{"formula": "Zr3S2Se2Te2", "sg": "P3m1, no. 156", "case": "P3m1 chemical order, 33% hetero-pairs", "xc": "rev-vdW-DF2", "density of states within about 0.4 eV of the Fermi level [states/eV per atom]": 0.294}